Computed values

Compound; System; Functional; Remark; Result
otherwise H-terminated Si(001)-2×1; "band of the umbrella of SiH3 bonded to Ge (mixed with the umbrella of SiH3 bonded to Si; one mode per cell) at the reacting site after the step Si2H6(g) → SiH3* + SiH3* (at the two atoms of one dimer (bare Si and bare Ge)), cell area 2.4 nm²"; PBEsol; the product may have lower forms; harmonic frequency ω 794 cm⁻¹
α-cristobalite SiO₂(101) with a single-silanol density of 4.9 nm⁻²; "band of the Si-O stretch of O bonded to Hf and Si (mixed with the Hf-O stretch of O bonded to Hf and Si; one mode per cell) at the reacting site before the step Hf-O-H* + SiH3(NiPr2) → Hf-O-SiH3* + HNiPr2 (earlier: HfCl4 binds at O-H and loses Cl as HCl, then H2O replaces the grafted group's Cl with OH, releasing HCl (three times)), cell area 1.6 nm²"; r²SCAN+rVV10; such values missed their lab check in r2SCAN+rVV10; "harmonic frequency ω 1051 cm⁻¹; harmonic wavenumber ν̃ of the deuterated analogue (D instead of H) 1045 cm⁻¹"